formula & space group & case & method & remark & result \\
\hline
pre-reactive complex for the protonolysis reaction Ti(NH$_{2}$)Cl$_{3}$ + NH$_{3}$ → Ti(NH$_{2}$)$_{2}$Cl$_{2}$ + HCl in the gas phase & - & calculated as a singlet & ωB97X-D3(BJ) & - & entropy with respect to the infinitely separated reactants (298 K, 1 bar) -158.8 J/(mol K); q$_{Hirshfeld}$ (first reactant fragment) -0.23 e \\
hydroxylated m-HfO$_{2}$(001) (7.6 bridging OH nm⁻²) & - & reaction O-Zr(NMe2)3* + H2O → O-Zr(NMe2)2(OH)* + HNMe2 (co-reactant's ligand exchange; following O-H* + Zr(NMe2)4 → O-Zr(NMe2)3* + HNMe2; the grafted Zr is bonded to two O and one OH of the surface), simulation box cross-sectional area: 1.06 nm2 & HSE06-D3(BJ)//r²SCAN+rVV10 & not checked against measurements & ΔE$_{ads}$ of the pre-reaction complex (negative when bound) -0.92 eV; E(separated products) − E(separated reactants) -0.40 eV; reaction energy ΔE at the best site sampled, with reactants and products at infinite separation -0.92 eV; E(adsorbed products before desorption) − E(separated reactants) -1.41 eV; energy required to desorb the gaseous product 1.01 eV \\
Hf & P6$_{3}$/mmc & bismuth diffusion by exchange with a vacancy, occupying the Hf lattice site, associated with a missing Hf atom & RPBE on r²SCAN geometries & not checked against measurements & migration energy in the (001) plane 0.83 eV; upper bound on the 3D migration barrier 1.06 eV; E$_{saddle}$,max (solute hops) − E$_{min}$ (solute–vacancy pair) 0.78 eV; solute–vacancy binding enthalpy at 0 K (positive when the pair is bound) 0.34 eV \\
cleavage of the Si–H bond in Si(SiH$_{3}$)$_{3}$-H (Si cluster model) by aqueous OH⁻ & - & no extra explicit H2O, [etchant] = 1 M, associative mechanism & r²SCAN-D4/SMD//B3LYP-D4 & this method missed its lab check; with so few waters the barrier may be far off & Δ‡G at 25 °C (greatest increase from the reactants or any preceding local minimum) 42.1 kJ mol⁻¹; log10(k$_{Eyring}$/s⁻¹) per bond at 25 °C with 1 mol/L etchant 5.4 \\
the reaction H2O* → OH* + H* on Mo(110) precovered with 2.3 (EtCp) per nm² & - & 1.75 nm² cell & r²SCAN+rVV10//rev-vdW-DF2 & the same calculation in rev-vdW-DF2 missed its lab check on clean surfaces' barriers & activation energy (E$_{a}$) relative to the adsorbed reactant state 0.21 eV; activation energy of the reverse reaction from the separately adsorbed products 1.94 eV \\
gaseous PdCl2(PMe3) & - & name: dichloro(trimethylphosphine)palladium & binary-encounter-Bethe (BEB) theory on G0W0 levels//ωB97X-D3(BJ) & not checked against measurements & k$_{iz}$ (Maxwellian, T$_{e}$ = 2 eV) 8.6e-16 m³/s; k$_{iz}$ (Maxwellian, T$_{e}$ = 3 eV) 6.5e-15 m³/s; k$_{iz}$ (Maxwellian, T$_{e}$ = 5 eV) 4e-14 m³/s; k$_{iz}$ (Maxwellian, T$_{e}$ = 10 eV) 2e-13 m³/s \\
hydroxylated bixbyite In$_{2}$O$_{3}$(111) substrate with 3.4 × 10¹⁴ bridging OH groups/cm² & - & N atom (in C8H24N4Ta; bonded to 2 C and Ta; accepting an H bond from O; one of 2 alike) of the adsorbed product of the step O-H* + Ta(NMe2)5 → O-Ta(NMe2)4* + HNMe2, θ = 0.56 nm⁻² & HSE06 ΔSCF on r²SCAN+rVV10 geometries & not checked against measurements; the product may have lower forms & core-level N 1s binding-energy shift relative to N bonded to 2 C and Ta in gaseous Ta(NMe2)5, a mean over 5 such atoms -0.58 eV \\
gaseous Mn(OH)(hfac) & - & name: (hexafluoroacetylacetonato)(hydroxo)manganese & binary-encounter-Bethe (BEB) theory on G0W0 levels//ωB97X-D3(BJ) & not checked against measurements & total cross section for ionization by electron impact at 70 eV 22.1 Å²; total cross section for ionization by electron impact at 100 eV 23.3 Å²; total cross section for ionization by electron impact at 200 eV 21.0 Å²; total cross section for ionization by electron impact at 500 eV 13.8 Å²; total cross section for ionization by electron impact at 1000 eV 8.74 Å² \\
ordered Hf$_{0.5}$Zr$_{0.5}$O$_{2}$ & Pc & nitrogen substitutional on oxygen next to a gallium substitutional on hafnium, polar orthorhombic phase, Hf and Zr in alternate (001) planes, charge +3, spin 1/2, on the O site with 1 Hf and 2 Zr at a mean 2.11 Å, about C1 symmetry, nucleus: O with 1 N at 1.35 Å, 1 Hf at 2.16 Å and 1 Zr at 2.36 Å, 1.35 Å from the atom with the most spin & DD-PBE0 on HSE06 geometries & - & ¹⁷O isotropic hyperfine coupling constant -8.67 MHz; ¹⁷O anisotropic HFCC A$_{aniso}$ (A∥ = A$_{iso}$ + 2A_aniso) -21.3 MHz; oxygen-17 quadrupole coupling constant (QCC) -12.9 MHz; Voronoi spin population of the atom 0.113 electrons \\
H⁺ bonded to N at the 180° (21$\bar{3}$0) domain wall in wurtzite AlN & - & IDB* domain wall, kink-to-kink distance 2½ cells, step carried by the kinks already present, charge state q = +1, planar defect density of 1 per 123 Å² of wall & r²SCAN+rVV10 & not checked against measurements; a lower path may be missing; uncorrected for its images' field, which can attract the wall & easier-direction activation barrier for a domain-wall step across the defect 0.986 eV; activation energy of the single wall step that crosses the defect, taken in the harder direction 0.987 eV; overall barrier to wall passage through the defect, lower-barrier direction 2.071 eV; overall barrier to wall passage through the defect, higher-barrier direction 2.139 eV \\
amorphous In-Ga oxide (In:Ga = 1:2) & - & hydroxyl's H at interstitial H (charge +1) & LAK on r²SCAN geometries & such values missed their lab check, which had only other elements; a learned potential made the glass; some sites aren't minima in HSE06; some sites include a lasting rearrangement of the glass & mean magnitude of the ²H quadrupolar coupling constant C_Q over 32 sites 0.224 MHz; min abs(C_Q) for ²H over 32 sites 0.157 MHz; unsigned quadrupolar coupling C_Q of the ²H nucleus, greatest value among 32 sites 0.288 MHz; site-to-site variation in the absolute ²H quadrupole coupling constant C_Q (1σ, 32 sites) 0.041 MHz; mean ²H abs(C_Q), 7 sites whose O is bonded to 2 Ga 0.241 MHz; average absolute value of C_Q(²H) across the 7 O–H sites whose O has 2 In and 1 Ga bonded neighbors 0.196 MHz \\
amorphous In-Zn-O with In:Zn = 5:1 & - & O atom (neighbours Zn at 1.85 Å (which has 4 O), In at 2.04 Å (5 O), In at 2.04 Å (6 O)), defect-free, melt-quenched sample 4, broadened by 1 eV, energy scale aligned to the experimental peak of ZnO & LAK with a full core hole on r²SCAN geometries & not checked against measurements; a learned potential made the glass & oxygen K-edge photoabsorption cross section at peak 1 of 3 0.86 Mb; X-ray absorption cross-section σ at the 2nd of 3 O K-edge peaks 0.82 Mb; O K-edge NEXAFS cross section at the 3rd of 3 maxima 0.59 Mb \\
In on free-standing pristine 1L 1H-MoS$_{2}$ under +6% biaxial strain (tensile) & - & - & rev-vdW-DF2 on r²SCAN+rVV10 geometries & not checked against measurements & activation energy for penetration of the sheet from the site where it lands 3.67 eV \\
amorphous In-Ga oxide (In:Ga = 1:1) & - & Ga atom (bonded to 4 O; 2.49 Å from the defect) at interstitial H (charge +1; as a hydroxyl; nearest metals Ga at 2.4 Å, Ga at 2.5 Å, Ga at 2.5 Å, Ga at 2.6 Å and In at 3.2 Å) & HSE06 on r²SCAN geometries & such values missed their lab check; a learned potential made the glass & gallium-71 quadrupolar coupling C_Q 17.1 MHz \\
Ti(CH$_{3}$)Cl$_{3}$* dissociation to Ti(CH$_{3}$)Cl$_{2}$* + Cl* over I-precovered (5.9 nm⁻²), Si-terminated C54-TiSi$_{2}$(111) & - & slab area 1.36 × 10⁻¹⁴ cm² per cell & rev-vdW-DF2 & this method missed its lab check on clean surfaces' barriers; an adsorbed state may be short-lived; the layer has a lower arrangement that the search missed & activation energy (E$_{a}$) relative to the adsorbed reactant state 0.38 eV \\
vapor-phase ligand metathesis of WH$_{2}$(O)F$_{2}$ with BH$_{3}$ giving WH$_{3}$(O)F and BH$_{2}$F & - & - & transition-state theory with Eckart tunneling on ωB97M-V//ωB97X-D3(BJ) & not checked against measurements; in ωB97M-V at 300 °C it's limited by collisions, so only an upper bound; overstated, as the saddle lies below the reactants & log₁₀[k$_{∞}$(100 °C)/(cm³ molec⁻¹ s⁻¹)] -9.2; log₁₀[k$_{∞}$(200 °C)/(cm³ molec⁻¹ s⁻¹)] -9.2; log₁₀[k$_{∞}$(300 °C)/(cm³ molec⁻¹ s⁻¹)] -9.1; log₁₀[k$_{∞}$(400 °C)/(cm³ molec⁻¹ s⁻¹)] -9.1 \\
θ-Al$_{2}$O$_{3}$ & - & hydrogen interstitial defect next to a hydrogen interstitial defect, charge +1, spin 1/2, about C1 symmetry, nucleus: O with 4 Al at 1.82 to 2.00 Å, 2.25 Å from the atom with the most spin & r²SCAN on HSE06 geometries & this charge is never the stable one & oxygen-17 quadrupole coupling constant (QCC) -0.81 MHz; Voronoi spin population of the atom 0.029 electrons \\
TiN(001)/a-SiO$_{2}$/TiN(001) MIM structure with 1.7 added oxygen atoms per nm² & - & N atom (bonded to 1 Si at 1.72 Å and 5 Ti at 2.16 to 2.66 Å; 3.0 Å from the defect's centre; 0.5 Å outside the electrode's outer plane) at an N vacancy (in the electrode's outer plane) in a stack & r²SCAN ΔSCF & atoms' shifts narrowly missed their lab check; one small model of the interface & N 1s core-level shift relative to the same atom in the defect-free structure 0.24 eV \\
an O vacancy near the interface of amorphous Al2O3 on ZnO(11-20) & - & 0.5 Å into the ZnO from interface 1, at a site bonded to 1 Al + 3 Zn & HSE06 & one site in one model; this method missed its lab check & E$_{t}$ − E$_{v}$ (+2/0), ZnO 2.12 eV; CTL (+2/0) depth below the ZnO CBM 0.40 eV; ε(+2/0) − E$_{VBM}$, a-Al$_{2}$O$_{3}$ 1.85 eV; CTL (+2/0) depth below the a-Al$_{2}$O$_{3}$ CBM 3.59 eV \\
4H-SiC & P63mc & P on C's site next to P on Si's site, 4H polytype, charge +1, spin 1/2, on the hexagonal site of C and the quasi-cubic site of Si, about Cs symmetry, nucleus: P with 3 Si at 2.15 to 2.17 Å and 1 P at 2.20 Å, part of the defect, 2.2 Å from the atom with the most spin & HSE06 & this charge is never the stable one; the isotropic part lacks core polarization & ³¹P HFC A$_{xx}$ (principal value of smallest magnitude) 348 MHz; middle principal phosphorus-31 HFC value by magnitude 349 MHz; ³¹P principal hyperfine coupling constant (largest in magnitude) 412 MHz \\
reaction Ru(acac)3* + O* → Ru(acac)2* + CH3C(O)2CHC(CH3)O* on Ru(10-15) precovered with 5.9 O per nm² & - & 1.69 nm² cell, acac: acetylacetonate & rev-vdW-DF2 & the layer rearranges into a higher form than its reference, and a lower one may exist; the search may have missed a lower arrangement of the layer; the barrier may be too low, as DFT didn't follow the whole path; DFT didn't follow the whole path & stretched Ru-O bond length in the TS geometry (bond breaking) 2.67 Å; C–O distance in the transition state, forming bond 1.47 Å; modulus of the imaginary harmonic frequency of the transition structure on a rigid slab 116 cm⁻¹; net atomic Bader charges summed over the adsorbate in the transition state -1.48 e; zero-point energy contribution to the forward activation barrier -0.03 eV \\
Al1 As1 & - & hydrogen interstitial defect next to an arsenic vacancy defect, charge state 0 & r2SCAN & the vacancy's electrons may be shared out unevenly & q$_{Bader}$(As) averaged over 3 atoms 4.5 Å from the defect center -1.99 e; q$_{Bader}$(Al) averaged over 2 atoms 5.4 Å from the defect center 1.99 e \\
reaction Ti(CH3)2(NH3)Cp2* → Ti(CH3)(NH3)Cp2* + CH3* on N/Ti-terminated TiN(100) & - & - & optB88-vdW//rev-vdW-DF2 & this method puts whole depositions too far uphill & energy of reaction with all species adsorbed separately -0.27 eV \\
bare (111)-oriented nickel surface & - & ordered monolayer of the amine C10H6F17N (R-NH2 → RNH2*, R = 1H,1H,2H,2H-perfluorodecyl), molecular coverage 3.21 nm⁻², 1 per periodic cell & optB88-vdW on rev-vdW-DF2 geometries & not checked against measurements & average reaction energy per adsorbate (uncoated surface and gas as reference, negative = favourable) -2.22 eV \\
one O$_{2}$ molecule on free-standing pristine monolayer InSe & - & in the van der Waals well & HSE06-D3(BJ) on r²SCAN+rVV10 geometries & the molecule can also react with the sheet & net magnetic moment 2 μ_B; calculated E$_{LUMO}$ − E$_{HOMO}$ at Γ (64 sheet atoms per periodic cell) 2.51 eV \\
(101) surface of α-cristobalite SiO$_{2}$ with 4.9 Q³ silanols/nm² & - & band of the bend of OH bonded to Si (mixed with the Si-O stretch of OH bonded to Si; motion of the slab's own bonds; 4 modes per cell) at the reacting site before the step O-H* + RuCpEt(CO)2 → O-Ru(C5H5)(CO)2* + C2H6, computational cell 1.6 nm² in area & PBEsol & not checked against measurements; rough, from few k-points & infrared band strength per cell, summed over the two in-plane axes 410 km/mol \\
hydrogen-passivated silicon (110) surface outside the reaction site & - & reaction F* + H* → HF(g) (recombinative desorption) at two top atoms that face each other across a trough (Ge-F and Ge-H), slab model with a 1.25 nm² lateral cell & r²SCAN+rVV10 & this method missed its lab check on barriers & activation energy barrier (E$_{a}$) 1.91 eV; reverse reaction barrier relative to the adsorbed product state 0.02 eV; max(E$_{j}$ − E$_{i}$) over all states i and later states j of the reaction path, including the desorbed state 2.11 eV \\
gas-phase formation of Co(CH$_{3}$O)Cl and HCl from CoCl$_{2}$ and CH$_{3}$OH by protonolysis & - & - & collision-limit rate theory on CCSD(T)//ωB97X-D3(BJ) & the same calculation in ωB97M-V missed its lab check on rates; no saddle was found, and the real rate may be far lower; a large T1 diagnostic & upper limit to log₁₀ k at 100 °C (high-pressure limit, k in cm³ molecule⁻¹ s⁻¹) -17.0; upper limit to log₁₀ k at 200 °C (high-pressure limit, k in cm³ molecule⁻¹ s⁻¹) -15.2; upper limit to log₁₀ k at 300 °C (high-pressure limit, k in cm³ molecule⁻¹ s⁻¹) -14.0; upper limit to log₁₀ k at 400 °C (high-pressure limit, k in cm³ molecule⁻¹ s⁻¹) -13.2 \\
gas-phase ion-pair formation e⁻ + YCl2(NMe2) → YCl2⁻ + NMe2⁺ (rearranged) + e⁻ & - & - & B2GP-PLYP-D3(BJ)//ωB97X-D3(BJ) & not checked against measurements & thermodynamic threshold energy at 0 K 8.00 eV \\
Fe on Ga's site near the interface of amorphous Al2O3 on amorphous InGa3Zn2O8 & - & 0.4 Å into the amorphous InGa3Zn2O8 from interface 1, at a site bonded to 4 O & HSE06 & one site in one model; this method missed its lab check & isotropic 57Fe hyperfine splitting constant of the atom bearing the most spin density, in the 0 charge state -17.7 MHz \\
bare Cu$_{2}$O(111) surface & - & O atom (in C4H10AlO; bonded to C and Al) of reacted AlMe2(OiPr) (split into C4H10AlO (on Cu and O) and CH3 (on O)), θ = 0.81 nm⁻² & r²SCAN ΔSCF on r²SCAN+rVV10 geometries & its lab check passed, but had no case like this; another termination may be more stable; the surface is metastable, as it has a lower form; includes a rearrangement of the slab; other products may be lower & E$_{B}$(O 1s) (adsorbate-free surface E$_{vac}$ = 0, calibrated to one experimental line) 536.15 eV; O 1s core-level shift with respect to the substrate line 0.41 eV; O 1s BE shift from the substrate line (initial-state part only) -1.44 eV; final-state component of the O 1s CLS (referenced to the substrate line) 1.85 eV \\
Zn-site-doped InGaZnO$_{4}$ (R3m, Zr/(Zr + Zn) = 4 at.%, N_Zr = 4.9×10²⁰ cm⁻³) & - & Ga and Zn ordered into distinct layers, neutral dopants in a periodic supercell, r2SCAN lattice constants of the pristine crystal & r2SCAN & not checked against measurements & average linear lattice strain if the cell were allowed to relax 0.263 %; stress-free strain along c 0.407 %; relative linear expansion perpendicular to c expected on cell optimization 0.192 %; fractional lattice constant change divided by dopant number density 5.37 Å³; calculated strain-induced band-gap shift (dopant lattice strain only) -0.034 eV \\